Simulation summary

TiCoSi [P-62m]
functional: DFT-LDA
theoretical energy gap: 0.0 eV

TaRh2 (101) [I4_1/amd], t_film = 7.6 Å
functional: DFT (r2SCAN)
theoretical energy gap: 0.0 eV

NbSn2Te3SSe2 [Cm]
functional: rev-vdW-DF2
theoretical energy gap: 0.0 eV

ZrFe3B2 [P6/mmm]
functional: hybrid DFT (HSE06)
theoretical energy gap: 0.0 eV